Computed values

compound, symmetry, case, functional, result
cobalt nickel germanide (CoNi7Ge4), #6, "neutral missing Ni atom (site 5 of 7), 24-site supercell", r²SCAN+rVV10, DOS within ~0.4 eV of E_F 0.470 states/eV per atom
intermetallic NbFe8Al3, #156, "Si replacing Al (next to 3 Al, 12 Fe and 1 Nb), 1 in every 9 substituted", DFT-PBEsol, DOS within ~0.4 eV of E_F 1.025 states/eV per atom; spin polarisation in the vicinity of the Fermi level 0.12 %; total spin moment per cell 28.84 μB; maximum spin magnetic moment on a single atom 1.513 μB
strontium magnesium copper silicide (SrMgCu2Si2), #164, "neutral Cu-on-Mg antisite defect, 24-site supercell", hybrid DFT (HSE06), DOS within ~0.4 eV of E_F 0.346 states/eV per atom
scandium titanium nitride (Sc2TiN3), #139, "B replacing N (next to 5 Sc and 1 Ti), 1 in every 15 substituted", HISS, DOS within ~0.4 eV of E_F 0.116 states/eV per atom